According to ωB97M-V//ωB97X-D3(BJ), gaseous AlCl(NHtBu) (name: (tert-butylamido)chloroaluminium) has an Al(3s) character of the hole left by vertical ionisation of 44 %, an Al(3p) character of the hole left by vertical ionisation of 25 %, a Cl(3p) character of the hole left by vertical ionisation of 12 %, a N(2p) character of the hole left by vertical ionisation of 5 %, a proportion of the orbital losing an electron on vertical ionization that is not described by the free atoms' occupied shells of 7 % and a root-mean-square radius of the orbital emptied on vertical ionisation of 1.8 Å. At the r2SCAN+rVV10 on r2SCAN geometries level, an extra In atom in hydrogenated amorphous silicon carbide (SiC:H) with 42% H (0 charge state, average over supercells) (remark: not checked against measurements; the glass is a bond-switching model; charge or spin leaves the guest in some cells) shows an energy barrier to migrate 10 Å from the most stable site of 1.92 eV.